{"compound": "amorphous Si₂N₂O network", "system": "reaction Si-O + H2 → Si-H + H-O of one molecule with one Si-O bond, at one 1.68 Å bond picked for a low product, with the attacked Si bonded to 3 O and 1 N, and the leaving O to 2 Si at an angle of 89° to the bond", "method": "r²SCAN+rVV10", "remark": "this method missed its lab check on reaction energies; a learned potential made the glass; other bonds change too", "ΔG of reaction at 25 °C, 1 bar per gas [eV]": 0.50, "ΔG of reaction at 400 °C, 1 bar per gas [eV]": 0.98, "ΔG of reaction at 900 °C, 1 bar per gas [eV]": 1.62}